With DFT (PBEsol), we obtain for GaAgSc [P-62m] a calculated bandgap of 0.00 eV.

Calculations on Pt4Nb4S15Br [P3m1] with rev-vdW-DF2 yield an average DOS within approximately ±0.4 eV of the Fermi level of 0.351 states/eV per atom.

Calculations on NbZr3S8 [R-3m] with GFN1-xTB (tight binding) yield an average DOS within approximately ±0.4 eV of the Fermi level of 0.706 states/eV per atom.

With DFT (PBEsol), we obtain for WCoLaNaO6 [P2_1/m] an average DOS within approximately ±0.4 eV of the Fermi level of 0.334 states/eV per atom, an electron spin polarization in an energy window around E_F of -90.89 % and a largest local magnetic moment (spin contribution) of 2.516 μ_B.

With DFT (PBEsol), we obtain for the Sn4Ir4Ca3 (100) surface [I-43m] (8.0 Å thick film) an average DOS within approximately ±0.2 eV of the Fermi level of 0.710 states/eV per atom.

With DFT (r2SCAN), we obtain for Ga3AlSe3S2 [Cm] a crystal density of 4.808 g/cc, an average nearest-neighbor distance of 2.493 Å, a cell length a of 12.65 Å, a b of 3.641 Å, a c-axis length of 9.170 Å and an angle β between the conventional lattice vectors a and c of 118.5 degrees.

With r2SCAN+rVV10, we obtain for the (001) surface of thallium manganese chloride (TlMnCl3) [Pnma] (21.7 Å thick film) a surface energy per unit area of 0.27 J m⁻².

With hybrid DFT (HSE06), we obtain for AlLaBi2O6 [R3] a cell volume per atom of 14.5 Å³/atom.

Calculations on Y5PdCu4 [P4/mmm] with DFT (r2SCAN) yield a cell volume per atom of 20.9 Å³/atom.

With DFT (r2SCAN), we obtain for Bi substituting for Ca in Na3Ca3AlSb4 [P63mc] (1 in 12) (remark: doubtful: the result may have an error that comes from the set-up or the analysis) a ⟨d⟩ from the doped site to its 14 NNs of 3.695 Å.

With hybrid DFT (HSE06), we obtain for the (001) surface of aluminum niobate (AlNbO4) [P2/c] (7.3 Å thick film) a surface energy per unit area of 1.48 J m⁻².

With DFT (r2SCAN), we obtain for the Ga3Co2RhZr3 (10-10) surface [P-62m] (18.0 Å thick film) a surface energy per unit area of 2.24 J m⁻².